CdZnO2 (space group P3m1)
functional: rVV10
remark: doubtful: it includes the strain energy of another functional's geometry
formation enthalpy: -1.33 eV atom⁻¹

Fe2SeTe (space group P-3m1)
functional: GGA-PBE
remark: doubtful
formation enthalpy: 0.01 eV atom⁻¹

Ru3Co6Cu5 (space group P3m1)
functional: GGA-PBE
remark: doubtful: it includes the strain energy of another functional's geometry
formation enthalpy: 0.16 eV atom⁻¹

WGe2SiO8 (space group C2/m)
functional: r²SCAN
formation enthalpy: -2.01 eV atom⁻¹

Ga3BP3Sb (space group P3m1)
functional: GGA-PBE
remark: doubtful: it includes the strain energy of another functional's geometry
formation enthalpy: 0.01 eV atom⁻¹

Ga3AlO6 (space group R-3)
functional: MACE-MPA-0 (machine-learned potential)
formation enthalpy: -2.28 eV atom⁻¹

ScYGa2N4 (space group Pm)
functional: PET-OMat-S (machine-learned potential)
formation enthalpy: -1.00 eV atom⁻¹

WReS4 (space group P-6m2)
functional: DFT-LDA
formation enthalpy: -0.89 eV atom⁻¹

InGa3P3As (space group Amm2)
functional: GGA-PBEsol
formation enthalpy: -0.32 eV atom⁻¹

Co2AgAl2 (space group R-3m)
functional: PET-OMat-S (machine-learned potential)
formation enthalpy: -0.03 eV atom⁻¹

SnSiO4 (space group P-421m)
functional: GGA-PBE
formation enthalpy: -1.99 eV atom⁻¹

Cd6SSe2Te3 (space group P3m1)
functional: r²SCAN
formation enthalpy: -0.63 eV atom⁻¹